DFT results

BaSr3Po4 [Pm-3m] by WC (remark: doubtful: it includes the strain energy of another functional's geometry) => energy of mixing from BaPo and SrPo in the Fm-3m structure 13.70 meV/atom
BaSrPo2 [P4/mmm] by MS2 => energy of mixing from BaPo and SrPo in the Fm-3m structure 17.72 meV/atom